First-principles data

thermal ALD of Ir on Ir(111) from IrCl(CO)3, then O2, doses: 10 Pa for 2 s then 100 Pa for 10 s, with 5 s purges | a mean-field microkinetic model on optB88-vdW//rev-vdW-DF2 (worse than guessing on published processes) (remark: this model missed its lab check; the model has no sink for the precursor's carbon, so any that stays limits growth; unlimited, CVD-like growth from an endless supply of gas; the outcome rests on a by-product's vapour pressure, which is very unsure) | net Ir gain per ALD cycle at a substrate temperature of 400 °C: 2000 atoms/nm²